Simulation summary

## clean Al(111) surface after addition of 14.5 F/nm², recoil ejection of F from the surface, one trajectory with 8.851 eV imparted along the outward normal to the topmost atom, F, held to the surface by 1 F-Al bond, 0.83 nm² surface cell at 0 K
r2SCAN molecular dynamics results
atomic-sphere magnetic moment of the F at t = 5.89 fs: 0.00 μ_B
atomic-sphere magnetic moment of the F at t = 12.73 fs: 0.00 μ_B
atomic-sphere magnetic moment of the F at t = 19.51 fs: 0.00 μ_B
atomic-sphere magnetic moment of the F at t = 29.21 fs: 0.40 μ_B
atomic-sphere magnetic moment of the F at t = 40.44 fs: 0.48 μ_B
atomic-sphere magnetic moment of the F at t = 52.71 fs: 0.52 μ_B